First-principles data

Within SevenNet-0 (machine-learned potential), a nanosheet of TiSSe (remark: without LO-TO splitting) is found to have a highest zone-center phonon of 346 cm-1.